Simulation summary

r2SCAN+U predicts that strontium cobalt tungstate [No. 14] has a number of 3d electrons per cobalt atom in filled states of 7.2, a centre of gravity of the occupied Co 3d states with respect to the top of the valence band of -2.52 eV, a number of 5d electrons per tungsten atom in filled states of 3.0, a centre of gravity of the occupied W 5d states with respect to the top of the valence band of -4.90 eV, a number of 2p electrons per oxygen atom in filled states of 5.1 and a centre of gravity of the occupied O 2p states with respect to the top of the valence band of -2.92 eV. r2SCAN+U+rVV10 predicts that MgCo5MnO12 [P1] has an effective electron mass at 10° to the b* axis of 30 m₀ and a m_e* at 10° from a of 48 m₀. DFT (r2SCAN) gives Zn2GaAl2 [No. 12] a CIE L* of 95, a CIELAB a* (+ red, − green) of 0.00, a CIE 1976 b* coordinate of 0.00 and a CIELAB chroma C* of 1. r2SCAN+rVV10 predicts that Cs6Ag2Br3Cl [No. 12] has a number of 3p electrons per chlorine atom in filled states of 5.8 and a centre of gravity of the occupied Cl 3p states with respect to the top of the valence band of -3.03 eV. r2SCAN shifted to the HSE06 gap predicts that Pb7Cl2F12 [P-6] has a refractive index at 589 nm (E ⊥ c) of 1.96 and a refractive index at 589 nm for light polarized along c of 1.99. r2SCAN+rVV10 gives Na2HgIn2Cl6 [C2/m] a number of 5d electrons per mercury atom in filled states of 10, a centre of gravity of the occupied Hg 5d states with respect to the top of the valence band of -4.06 eV, a number of 5s electrons per indium atom in filled states of 1.0, a centre of gravity of the occupied In 5s states with respect to the top of the valence band of -5.24 eV, a number of 5p electrons per indium atom in filled states of 1.5 and a number of 3p electrons per chlorine atom in filled states of 5.5. DFT (r2SCAN) gives La4Ni3Zn [No. 25] a La 5d partial density of states at the Fermi level per eV per La atom of 1.06, a La 4f partial density of states at the Fermi level per eV per La atom of 0.099, a Ni 3d partial density of states at the Fermi level per eV per Ni atom of 0.35 and a Zn 3d partial density of states at the Fermi level per eV per Zn atom of 0.012. DFT (r2SCAN) predicts that YCu2In [P63/mmc] has a real part ε_1 of the complex permittivity for 633 nm light of 3.0 and an ε_2 at 633 nm of 9.4. DFT (r2SCAN) predicts that HfZrPd2Cu2Al2 [No. 115] has a density of states at the Fermi level with spin-orbit coupling of 0.36 per eV per atom. r2SCAN+rVV10 predicts that AmSb [Fm-3m] has a 11 component of the elastic stiffness tensor in Voigt notation of 133 GPa, a 12 component of the elastic stiffness tensor in Voigt notation of 8.1 GPa and a 44 component of the elastic stiffness tensor in Voigt notation of 11.1 GPa. hybrid DFT (HSE06) gives SrMnF4 [I41/a] a calculated E_gap of 5.81 eV. hybrid DFT (HSE06) gives Hg2PCl2 [No. 12] a calculated E_gap of 2.56 eV.